First-principles data

At the scalar-relativistic MP2 level, a pair of neutral Be and Xe atoms in vacuum (lowest-lying state found, measured from the free-atom dissociation limit) (remark: not checked against measurements) shows an interaction energy (1.6 Å apart) of 7.705 eV, an interaction energy (1.8 Å apart) of 4.234 eV, an interaction energy (2 Å apart) of 2.517 eV, an interaction energy (2.2 Å apart) of 1.588 eV, an interaction energy (2.4 Å apart) of 1.025 eV and an interaction energy (2.6 Å apart) of 0.655 eV. According to scalar-relativistic PBE0, a pair of neutral He and W atoms in vacuum (lowest-lying state found, measured from the free-atom dissociation limit) (remark: not checked against measurements) has an interaction energy (0.1 Å apart) of 9149.6 eV, an interaction energy (0.125 Å apart) of 6258.1 eV, an interaction energy (0.15 Å apart) of 4476.4 eV, an interaction energy (0.2 Å apart) of 2482.8 eV, an interaction energy (0.25 Å apart) of 1504.6 eV and an interaction energy (0.3 Å apart) of 981.2 eV. At the scalar-relativistic r2SCAN level, a pair of neutral Mn and W atoms in vacuum (lowest-lying state found, measured from the free-atom dissociation limit) (remark: not checked against measurements) shows an interaction energy (0.7 Å apart) of 673.7 eV, an interaction energy (0.8 Å apart) of 372.8 eV and an interaction energy (0.9 Å apart) of 211.4 eV. At the scalar-relativistic r2SCAN level, a pair of neutral C and Cr atoms in vacuum (lowest-lying state found, measured from the free-atom dissociation limit) (remark: not checked against measurements) shows an interaction energy (0.8 Å apart) of 54.64 eV, an interaction energy (0.9 Å apart) of 29.33 eV, an interaction energy (1 Å apart) of 15.11 eV, an interaction energy (1.1 Å apart) of 6.966 eV, an interaction energy (1.2 Å apart) of 2.199 eV and an interaction energy (1.3 Å apart) of -0.551 eV. According to scalar-relativistic MP2, a pair of neutral Sc and Se atoms in vacuum (lowest-lying state found, measured from the free-atom dissociation limit) (remark: not checked against measurements) has an interaction energy (0.25 Å apart) of 7782.9 eV, an interaction energy (0.3 Å apart) of 5065.7 eV, an interaction energy (0.35 Å apart) of 3494.5 eV, an interaction energy (0.4 Å apart) of 2502.6 eV, an interaction energy (0.45 Å apart) of 1760.2 eV and an interaction energy (0.5 Å apart) of 1261.3 eV. According to scalar-relativistic MP2, a pair of neutral O and Xe atoms in vacuum (lowest-lying state found, measured from the free-atom dissociation limit) (remark: not checked against measurements) has an interaction energy (1.1 Å apart) of 43.40 eV, an interaction energy (1.2 Å apart) of 25.23 eV, an interaction energy (1.3 Å apart) of 14.27 eV, an interaction energy (1.4 Å apart) of 7.771 eV, an interaction energy (1.5 Å apart) of 4.004 eV and an interaction energy (1.6 Å apart) of 1.900 eV. At the scalar-relativistic ωB97M-V level, an isolated pair of neutral Ar and Ca atoms (lowest electronic state found, relative to the separate atoms) (remark: not checked against measurements) shows an interaction energy (3 Å apart) of 0.260 eV, an interaction energy (3.25 Å apart) of 0.152 eV, an interaction energy (3.5 Å apart) of 0.081 eV, an interaction energy (3.75 Å apart) of 0.036 eV and an interaction energy (4 Å apart) of 0.010 eV. According to scalar-relativistic ωB97M-V, a pair of neutral Ne and Kr atoms in vacuum (lowest-lying state found, measured from the free-atom dissociation limit) (remark: the same calculation in r2SCAN missed its lab check on noble gases' repulsion below 80 eV) has an interaction energy (0.45 Å apart) of 1010.3 eV, an interaction energy (0.5 Å apart) of 756.6 eV, an interaction energy (0.6 Å apart) of 446.2 eV, an interaction energy (0.7 Å apart) of 265.0 eV, an interaction energy (0.8 Å apart) of 159.2 eV and an interaction energy (0.9 Å apart) of 99.20 eV. At the scalar-relativistic Hartree-Fock level, an isolated pair of neutral F and Ti atoms (lowest electronic state found, relative to the separate atoms) (remark: not checked against measurements) shows an interaction energy (0.9 Å apart) of 49.44 eV, an interaction energy (1 Å apart) of 30.50 eV, an interaction energy (1.1 Å apart) of 18.03 eV, an interaction energy (1.2 Å apart) of 9.620 eV, an interaction energy (1.3 Å apart) of 4.058 eV and an interaction energy (1.4 Å apart) of 0.562 eV. At the scalar-relativistic ωB97M-V level, a pair of neutral O and Ba atoms in vacuum (lowest-lying state found, measured from the free-atom dissociation limit) (remark: not checked against measurements) shows an interaction energy (1.1 Å apart) of 36.78 eV, an interaction energy (1.2 Å apart) of 19.17 eV, an interaction energy (1.3 Å apart) of 8.663 eV, an interaction energy (1.4 Å apart) of 2.402 eV, an interaction energy (1.5 Å apart) of -1.330 eV and an interaction energy (1.6 Å apart) of -3.536 eV. At the scalar-relativistic LDA level, a pair of neutral B and Cu atoms in vacuum (lowest-lying state found, measured from the free-atom dissociation limit) (remark: not checked against measurements) shows an interaction energy (1.4 Å apart) of -0.889 eV, an interaction energy (1.5 Å apart) of -2.239 eV and an interaction energy (1.6 Å apart) of -3.030 eV. According to scalar-relativistic LDA, a pair of neutral Nb and Re atoms in vacuum (lowest-lying state found, measured from the free-atom dissociation limit) (remark: not checked against measurements) has an interaction energy (0.8 Å apart) of 615.5 eV, an interaction energy (0.9 Å apart) of 362.1 eV and an interaction energy (1 Å apart) of 213.5 eV.